Crystal	Space group	Method	Mean free path of electrons at 300 K in r2SCAN [nm]
Li2In5	C2/m, monoclinic	phonons alone in r2SCAN, at 300 K	8.7
CsAu2In2	C2/m	phonons alone in r2SCAN, at 300 K	6.3
Hf5B6	Cmmm	phonons alone in r2SCAN, at 300 K	8.2
Ho3Cu4Sn4	C2/m, monoclinic	phonons alone in r2SCAN, at 300 K	15.6
Hf5N4	P-3m1, trigonal	phonons alone in r2SCAN, at 300 K	4.0
Rh	Fm-3m, cubic	phonons alone in r2SCAN, at 300 K	7.7
Ti3AlC	P4/mbm, tetragonal	phonons alone in r2SCAN, at 300 K	4.3
MgHf3N4	Pm-3m, cubic	phonons alone in r2SCAN, at 300 K	8.1
CaPdIn2	Cmcm, orthorhombic	phonons alone in r2SCAN, at 300 K	10.7
Li4MgGa	P6/mmm, hexagonal	phonons alone in r2SCAN, at 300 K	8.6
Ho4Sb3Te	Pmmm	phonons alone in r2SCAN, at 300 K	14.8
Nb8InC4	C2/m	phonons alone in r2SCAN, at 300 K	3.5
Y4P3Se	I4/mmm, tetragonal	phonons alone in r2SCAN, at 300 K	16.4
Tb2RhAl3	P63/mmc, hexagonal	phonons alone in r2SCAN, at 300 K	4.2
TiV3Ga2C2	P3m1, trigonal	phonons alone in r2SCAN, at 300 K	6.3
Tb2PtGa4Si2	I4/mmm, tetragonal	phonons alone in r2SCAN, at 300 K	5.1
Nd2Co3Al9	Cmcm	phonons alone in r2SCAN, at 300 K	6.1